Relaxed structures from a DFT study of the reaction H2* → 2 H* on Al/Ni-terminated NiAl(110) precovered with 7.5 I per nm²

They can include metastable forms and reference structures, such as a clean host or a free molecule. Learned potentials proposed many of the starting structures, and made any amorphous part.

A slab (Al32I7Ni32), relaxed in rev-vdW-DF2 with the first 32 atoms held:
71
Lattice="9.9787 0 0 -3.3262 9.408 0 0 0 22.5" pbc="T T F"
Ni 0 0 6
Al 2.495 0 6
Ni 4.989 0 6
Al 7.484 0 6
Al -0.832 2.352 6
Ni 1.663 2.352 6
Al 4.158 2.352 6
Ni 6.652 2.352 6
Ni -1.663 4.704 6
Al 0.832 4.704 6
Ni 3.326 4.704 6
Al 5.821 4.704 6
Al -2.495 7.056 6
Ni 0 7.056 6
Al 2.495 7.056 6
Ni 4.989 7.056 6
Al 0.832 1.176 8.037
Ni 3.326 1.176 8.037
Al 5.821 1.176 8.037
Ni 8.316 1.176 8.037
Ni 0 3.528 8.037
Al 2.495 3.528 8.037
Ni 4.989 3.528 8.037
Al 7.484 3.528 8.037
Al -0.832 5.88 8.037
Ni 1.663 5.88 8.037
Al 4.158 5.88 8.037
Ni 6.653 5.88 8.037
Ni -1.663 8.232 8.037
Al 0.832 8.232 8.037
Ni 3.326 8.232 8.037
Al 5.821 8.232 8.037
Al 2.488 0.007 10.042
Al 4.162 2.326 9.997
Al 9.124 2.357 10.025
Al 0.83 4.728 9.998
Al 5.846 4.699 10.025
Al 2.504 7.047 10.042
Al -2.48 7.073 10.047
Al 4.145 9.39 10.047
Ni 9.961 0.006 10.093
Ni 6.623 2.332 10.098
Ni 1.664 2.366 10.069
Ni -1.631 4.724 10.099
Ni 3.327 4.688 10.069
Ni 5.009 7.05 10.093
Ni 0.026 7.101 10.156
Ni 1.64 9.362 10.155
Ni 4.992 3.503 11.926
Ni -0.001 3.551 11.926
Ni 3.354 1.179 11.955
Ni 8.302 1.196 11.961
Al 2.496 3.527 12.041
Ni 1.637 5.877 11.956
Ni 6.669 5.859 11.962
Ni 3.277 8.191 11.995
Ni -1.611 8.272 11.995
Al 5.851 1.124 12.142
Al 0.799 1.227 12.066
Al 7.485 3.528 12.148
Al 4.194 5.827 12.067
Al -0.858 5.93 12.144
Al 5.823 8.232 12.129
Al 0.832 8.232 12.531
I 4.054 2.512 14.173
I 0.946 4.541 14.173
I 4.096 7.264 14.338
I -2.427 9.201 14.336
I 7.632 1.607 14.454
I 7.35 5.458 14.454
I 0.834 8.233 15.271
